Simulation summary

Compound, Symmetry, Method, Enthalpy of formation [eV atom⁻¹]
K2AuCuS2, C2/m, DFT (r2SCAN), -0.87